First-principles data

HSE06 on r²SCAN+rVV10 geometries run on polar o-Hf0.5Zr0.5O2 with 6.25% of the cations replaced by Al and 1.56% of the O sites left vacant as compensation, in-plane lattice fixed to the polar phase's (001) plane at -2% biaxial strain, most stable orientation of this phase, one Hf15Zr15Al2O63 special quasirandom structure (remark: not checked against measurements) finished: theoretical band gap (counting any defect levels) = 5.16 eV
r²SCAN+rVV10 run on Be-doped m-HfO2 (P21/c), 3.12 cat% Be, with 1.56% compensating O vacancies, in-plane lattice fixed to the polar phase's (001) plane at 0% biaxial strain, most stable orientation of this phase, one Hf31BeO63 special quasirandom structure (remark: not checked against measurements) finished: theoretical band gap (counting any defect levels) = 4.15 eV
DFT-r2SCAN run on a-Ga-Zn-O (cation ratio Ga:Zn = 1:5), Ga atom (bonded to 4 O; 2.80 Å from the defect) at interstitial H (charge +1; as a hydroxyl; nearest metals Zn at 2.4 Å, Zn at 2.5 Å, Zn at 2.5 Å, Zn at 2.6 Å and Zn at 2.6 Å) (remark: such values missed their lab check; a learned potential made the glass) finished: quadrupole coupling C_Q of ⁷¹Ga = 8.8 MHz, field-gradient asymmetry η = 0.89
DFT-PBEsol run on the Σ5 (310)[001] symmetric tilt grain boundary in fcc Ir (remark: the same calculation in r2SCAN missed its lab check) finished: grain boundary energy = 1.817 J/m²
HSE06 on r²SCAN geometries run on amorphous In-Ga-Zn-O (In:Ga:Zn = 1:2:1), O atom (bonded to 2 In and 1 Ga; 1.62 Å from the defect) at an O vacancy holding two H (charge +2; as one H on metal and a hydroxyl; the missing O was bonded to 1 In, 2 Ga and 1 Zn; nearest metals Ga at 1.7 Å, Ga at 2.2 Å, In at 2.4 Å, Zn at 2.5 Å and Zn at 3.6 Å) (remark: such values missed their lab check; a learned potential made the glass) finished: quadrupole coupling C_Q of ¹⁷O = 4.32 MHz
HSE06 on r²SCAN+rVV10 geometries run on column-ordered Sc-substituted AlN (16.7% of cations, whole columns along c) in the layered hexagonal structure with the buckling fixed at zero, fully relaxed Al40Sc8N48 supercell (remark: this method missed its lab check) finished: theoretical band gap (counting any defect levels) = 3.05 eV
r²SCAN+rVV10 run on polar o-Hf0.5Zr0.5O2 with 6.25% of the cations replaced by Gd and 1.56% of the O sites left vacant as compensation, (001)-oriented film at +3% epitaxial strain, biaxial, one Hf15Zr15Gd2O63 special quasirandom structure, uniform switching through the t-phase (remark: not checked against measurements; the tetragonal structure is no minimum here, so the path may pass by others) finished: energy of the reversed state relative to the start, with the dopants left in place = 17.9 meV per formula unit, spontaneous polarization (half the charge switched along c) = 36.5 μC/cm²
r²SCAN+rVV10//rev-vdW-DF2 run on reaction CH3CH(CH3)NC(CH3)(O)NCH(CH3)CH3* → iPr-amd* + O* on Cu(111), iPr-amd: N,N'-diisopropylacetamidinate (remark: the same calculation in rev-vdW-DF2 missed its lab check) finished: activation barrier from the adsorbed reactant = 0.04 eV
DD-r²SCAN run on β-Si3N4 [P63/m], Pt on Si's site, net spin 1 μB at charge -3 and 0 μB at charge -4 (remark: an unsure charge correction) finished: transition level above valence band (-3/-4) = 4.95 eV, transition level below conduction band (-3/-4) = 2.00 eV
DFT-r2SCAN run on a-In-Zn-O (cation ratio In:Zn = 1:1), In atom (bonded to 6 O; 2.63 Å from the defect) at interstitial H (charge +1; as a hydroxyl; nearest metals In at 2.5 Å, In at 2.6 Å, In at 2.9 Å, In at 3.2 Å and Zn at 3.2 Å) (remark: such values missed their lab check, which had only other elements; a learned potential made the glass; includes a lasting rearrangement of the glass) finished: quadrupole coupling C_Q of ¹¹⁵In = 98 MHz, field-gradient asymmetry η = 0.51
optB88-vdW//rev-vdW-DF2 run on reaction Mo(cyclo[CCHCHCHCH])* → Mo* + cyclo[CCHCHCHCH]* on Si-terminated tetragonal MoSi2(112) (remark: the same calculation in rev-vdW-DF2 missed its lab check) finished: activation barrier from the adsorbed reactant = 2.93 eV
a collision-limit estimate on ωB97M(2)//PBE0-D3(BJ) run on gas-phase reaction Ir(MeCp)(CO)2 → Ir(CO)2 + MeCp (remark: not checked against measurements; far from the other functionals; spin-orbit coupling is treated only roughly) finished: log10 of an upper bound on the high-pressure rate constant in s⁻¹ (200 °C) = -27.6, log10 of an upper bound on the high-pressure rate constant in s⁻¹ (300 °C) = -19.5, log10 of an upper bound on the high-pressure rate constant in s⁻¹ (400 °C) = -13.7
RPBE run on Ir/TiN/Ir sandwich with fcc (111) metal and a 2-plane B1 TiN(001) interlayer, lowest layer named first, shared in-plane supercell holding 16:11:16 surface cells, peak strain 2.4%, angle between close-packed rows across the lower interface 4°, across the upper 4°, metal on the two sides in twinned orientations (remark: the same calculation in r2SCAN missed its lab check; an idealized interface) finished: work of adhesion (between the TiN and the upper Ir) = 1.17 J/m²
DFT-r2SCAN run on amorphous In-Ga-Zn-O (In:Ga:Zn = 1:3:2), In atom (bonded to 5 O; 2.98 Å from the defect) at interstitial H (charge +1; as a hydroxyl; nearest metals Ga at 2.4 Å, Zn at 2.5 Å, Ga at 2.9 Å, In at 3.0 Å and In at 3.0 Å) (remark: such values missed their lab check, which had only other elements; a learned potential made the glass) finished: quadrupole coupling C_Q of ¹¹⁵In = 224 MHz, field-gradient asymmetry η = 0.66
DFT-r2SCAN run on amorphous In-Ga-Zn-O (In:Ga:Zn = 1:3:6), O atom (bonded to 2 In, 1 Ga and 1 Zn; 3.58 Å from the defect) at interstitial H (charge +1; as a hydroxyl; nearest metals Ga at 2.3 Å, Zn at 2.5 Å, In at 2.6 Å, In at 2.9 Å and Ga at 2.9 Å) (remark: such values missed their lab check; a learned potential made the glass) finished: quadrupole coupling C_Q of ¹⁷O = -3.34 MHz, field-gradient asymmetry η = 0.20
optB88-vdW//rev-vdW-DF2 run on the reaction SiH3SiH2* → SiH3* + SiH2* on Co/Si-terminated CoSi(100) precovered with 12.8 Si per nm², 1.17 nm² cell (remark: not checked against measurements) finished: reaction energy (each species adsorbed separately) = -0.20 eV